First-principles data

Within DD-PBE0 on HSE06 geometries, Al incorporated on the Ge sublattice paired with F incorporated on the O sublattice in α-quartz germanium dioxide (P3121, #152) (charge +1, spin 1/2, about C1 symmetry, nucleus: F with 1 Al at 1.77 Å and 1 Ge at 1.88 Å, part of the defect, 2.87 Å from the atom with the most spin) (remark: HSE06, which gave the structure, may spread the hole too far) is found to have an isotropic ¹⁹F hyperfine coupling constant of -8.03 MHz, a ¹⁹F axial hyperfine parameter (A∥ − a_iso)/2 of 1.35 MHz and an integrated spin magnetization in the atom's Voronoi volume of -0.001 electrons.

Within DD-PBE0 on HSE06 geometries, F incorporated on the O sublattice paired with Y incorporated on the Hf sublattice in HfSiO4 (hafnium silicate) (I41/amd, #141) (charge -1, spin 1/2, about Cs symmetry, nucleus: F with 1 Si at 1.95 Å, 1 Hf at 2.34 Å and 1 Y at 2.34 Å, part of the defect, 1.95 Å from the atom with the most spin) (remark: this charge is never the stable one) is found to have an isotropic ¹⁹F hyperfine coupling constant of -4.22 MHz, a ¹⁹F axial hyperfine parameter (A∥ − a_iso)/2 of 1.53 MHz and an integrated spin magnetization in the atom's Voronoi volume of 0.000 electrons.

Within DFT-HSE06, Ca incorporated on the Y sublattice paired with F incorporated on the O sublattice in cubic yttrium oxide (Ia-3, #206) (charge +1, spin 1/2, on the Y site with 6 O at a mean 2.28 Å, about C1 symmetry, nucleus: F with 3 Y at 2.34 to 2.47 Å and 1 Ca at 2.43 Å, part of the defect, 3.65 Å from the atom with the most spin) (remark: in a test radical the isotropic part was over 25% off the all-electron value) is found to have an isotropic ¹⁹F hyperfine coupling constant of -0.86 MHz and a ¹⁹F axial hyperfine parameter (A∥ − a_iso)/2 of 1.11 MHz.